Stillinger-Weber (force field) predicts that Cd2Hg2Zn4Se5S3 [Pm, #6] has a shear modulus (Hill average) of 29.47 GPa, a Young's modulus (Hill average) of 77.10 GPa, a highest zone-centre vibration of the computed cell of 421.4 cm⁻¹, an energy of mixing from CdHgZn2S4 and CdHgZn2Se4 in the R3m structure of 10.31 meV/atom, a Poisson's ratio (Hill average) of 0.308 and a longitudinal speed of sound in a polycrystal of 4.231 km/s.